First-principles data

| Compound | Space group | Method | Remark | Formation energy [eV per atom] |
|---|---|---|---|---|
| rhombohedral GaLaSe2 | R-3m | PET-OMat-S (machine-learned potential) | - | -1.3 |
| orthorhombic Au2SbTe | Amm2 | rev-vdW-DF2 | doubtful: it relaxed to a cell whose proportions differ from the given one's by over 8% | 0.0 |
| CuSbTe | Pmn21 | PET-OMat-S (machine-learned potential) | - | 0.0 |
| monoclinic gallium antimonate (GaSbO4) | C2/m | optB88-vdW | doubtful: it includes the strain energy of another functional's geometry | -1.7 |